First-principles data

## am-InGaZnO4, Ga atom (bonded to 4 O; 3.40 Å from the defect) at interstitial H (charge -1; as H on metal; nearest metals In at 1.9 Å, In at 2.2 Å, Ga at 2.6 Å, Ga at 2.6 Å and Zn at 2.8 Å)
HSE06 on r²SCAN geometries results
remark: such values missed their lab check; a learned potential made the glass; usually not the lowest form at this charge; the sign means little, as η is near 1
quadrupole coupling C_Q of ⁷¹Ga: -21.2 MHz